formula, space group, functional, result
orthorhombic VSc₂C₃, "Pbam, No. 55", r2SCAN, Sc-3d N(EF) per eV per Sc atom 0.49; V-3d N(EF) per eV per V atom 1.00; C-2p N(EF) per eV per C atom 0.11
LaCo2B2C, I4/mmm, r2SCAN, carbon electric field gradient (Vzz) -1.78 ×10²¹ V/m²; (Vxx − Vyy)/Vzz at the C site 0.00